formula & symmetry & functional & result \\
\hline
monoclinic Sc$_{2}$Zr$_{3}$Te$_{10}$ & No. 12 & DFT-PBE & density 5.76 g/cm³; energy above competing phases 35 meV/atom; cohesive energy 4.32 eV/atom; states at Fermi level 0.31 per eV per atom \\
orthorhombic PbGaF$_{7}$ & No. 74 & hybrid DFT (HSE06) & calculated least direct gap 5.21 eV \\